Simulation summary

- Sc2CoNiGa (Imm2): r²SCAN + spin-orbit coupling magnetocrystalline anisotropy energy per unit volume 0.034 MJ/m³, MCA energy 0.017 meV per magnetic atom
- Sc4Pt2Cu (R-3m): r2SCAN Vzz(Pt) 1.72 ×10²¹ V/m², η of the EFG at Pt 0.00
- YMg3Co8 (R3m): r²SCAN + spin-orbit coupling orbital moment μL of Y for spins parallel to the c axis -0.015 μ_B, orbital magnetic moment of yttrium with spins along the a axis -0.015 μ_B
- GdCu3Fe4O12 (Im-3), at 300 K: r²SCAN+U lattice thermal conductivity κL for 100 nm grains 3.7 W/(m·K), CV 3.16 MJ/(m³ K), heat-capacity-weighted phonon–phonon linewidth in per cent of frequency 2.1, third-order force as a percentage of the second-order force for classical thermal displacements 14
- Mg2HfTa3N6 (C2/m): r2SCAN daylight transmission at 10 nm thickness 44 %
- YSbOSe2 (P4/nmm): r²SCAN+rVV10 daylight transmission at 10 nm thickness 46 %
- ScCoZn (P-62m): r2SCAN Curie–Weiss θ 245 K
- a-Ti0.9Lu0.1O1.95 deposited on 1L MoSe2: r²SCAN with hybrid band edges (remark: a learned potential made the glass; this method failed its lab check) conduction band offset (Ti0.9Lu0.1O1.95 relative to MoSe2) 0.239 eV
- Y4Rh2IrCu (P4/mmm), 193Ir Mössbauer spectrum: r2SCAN iridium quadrupole splitting Δ -0.49 mm/s, Vzz(Ir) -3.16 ×10²¹ V/m², η of the EFG at Ir 0.00
- BaPd(PO4)2 (C2/m), Ba on Pd's site: r²SCAN with HSE06 band edges (remark: further charges may be stable) ZPL (e⁻ capture at q = -1) 1.19 eV, relaxation energy for electron capture in charge state -1 0.62 eV, avg. phonon energy (e⁻ capture at q = -1) 96 meV, classical barrier for nonradiative electron capture in the -1 charge state 0.13 eV
- Y4Rh3Ir (P4/mmm): r2SCAN a* 7
- ScSbSe3 (P21/m), Gd substituting for Sb (Gd(Sb)), optimal growth conditions for forming the defect: r²SCAN+rVV10 with HSE06 band edges defect formation energy E^f for a mid-gap Fermi level 0.29 eV